First-principles data

formula; symmetry; case; method; remark; equilibrium activation enthalpy of vacancy-assisted diffusion, with its most stable site as the zero of energy [eV]
Ta (tantalum metal); #229; solute Na atoms; RPBE on r2SCAN geometries; the same calculation in r2SCAN missed its lab check on differences between solutes; 3.20
W (wolfram); #229; solute Ti atoms; r2SCAN; this method missed its lab check on differences between solutes; 5.62
Re (rhenium); #194; solute Ti atoms; RPBE on r2SCAN geometries; the same calculation in r2SCAN missed its lab check on differences between solutes; 4.48
Mo (molybdenum); #229; solute Ni atoms; r2SCAN; this method missed its lab check on differences between solutes; 4.04